{"formula": "(101)-oriented alpha-cristobalite SiO₂ with a silanol number of 4.9 OH/nm2 (all single silanols)", "case": "reaction O-H* + Mg(EtCp)2 → O-Mg(EtCp)* + EtCpH (first ligand exchange), cell area 1.63 nm²", "xc": "HSE06-D3(BJ)//r2SCAN+rVV10", "remark": "r2SCAN+rVV10 missed its lab check on barriers", "ΔE‡ relative to the adsorbed reactants [eV]": 0.31, "energy of the transition state with respect to the infinitely separated reactants [eV]": -0.79, "reverse activation barrier Ea,r with respect to the adsorbed products [eV]": 0.66}